{"formula": "amorphous Ru30W45N25", "case": "melt-quenched", "xc": "DFT (PBEsol)", "remark": "a learned potential made the glass", "typical nearest-neighbour N–N separation [angstrom]": 2.65, "typical interatomic distance from nitrogen to the closest ruthenium [angstrom]": 2.13, "typical interatomic distance from nitrogen to the closest tungsten [angstrom]": 2.01, "typical nearest-neighbour Ru–Ru separation [angstrom]": 2.61, "typical interatomic distance from ruthenium to the closest tungsten [angstrom]": 2.56, "typical nearest-neighbour W–W separation [angstrom]": 2.73}